Computed values

Q: What does hybrid DFT (HSE06) give for Ac3SbAsN (Pnma, No. 62)?
A: The calculated band gap is 0.69 eV.

Task: estimate the hybrid DFT (HSE06) result for AlTaO4 (I-4m2).
Answer: calculated band gap 3.78 eV

Q: What does a calculation of effective masses (r²SCAN on HSE06's structure, without spin-orbit coupling) give for Bi6Ca4O13 (Amm2, No. 38) (remark: or more)?
A: The electron mass in the heaviest direction is 50 mₑ.

Task: estimate the r²SCAN+rVV10 result for K2PaF7 (C2/c).
Answer: magnetic moment 0.00 μB per atom

Task: estimate the hybrid DFT (HSE06) result for Cd2SiSeF6 (I-42d).
Answer: calculated least direct gap 3.99 eV and calculated band gap with spin-orbit coupling 3.94 eV

Q: What does hybrid DFT (HSE06) give for NiAc6I10 (P-1, No. 2)?
A: The calculated least direct gap is 0.49 eV.

Q: What does DFT (r2SCAN) give for BeZnF4 (Pnma, No. 62)?
A: The formation energy is -3.01 eV per atom.

Q: What does DFT (r2SCAN) give for RuMgS2 (P-3m1, No. 164)?
A: The density is 4.89 g/cm³, the energy above competing phases is 222 meV/atom and the cohesive energy is 4.36 eV/atom.

Q: What does DFT (r2SCAN) give for the (010) surface of NiPt6Al2 (Fmmm)?
A: The work function is 5.32 eV.

Task: estimate the DFT (r2SCAN) result for Pt3ZnO6 (Cmmm, No. 65).
Answer: volume 11.2 Å³ per atom

Q: What does hybrid DFT (HSE06) give for TiZnCuO4 (P4_122, No. 91)?
A: The magnetic moment is 0.00 μB per atom.

Q: What does hybrid DFT (HSE06) give for AgBaNaSiO4 (P-42c, No. 112)?
A: The calculated band gap is 3.14 eV.

Q: What does r²SCAN+rVV10 give for TiPb15O17 (Pmm2, No. 25)?
A: The bulk modulus is 39 GPa.

Q: What does DFT (r2SCAN) give for CaNiGe (P4/nmm)?
A: The density is 4.98 g/cm³, the energy above competing phases is 22 meV/atom, the cohesive energy is 4.10 eV/atom and the states at Fermi level is 0.69 per eV per atom.

Task: estimate the r²SCAN+rVV10 result for a (1 2 2) slab of Mg4Y4ON2Se5BrF (P-1, No. 2).
Answer: surface energy 0.75 J/m²

Task: estimate the DFT (r2SCAN) result for CoFeP (P-62m, No. 189).
Answer: shear modulus 109 GPa and Young's modulus 278 GPa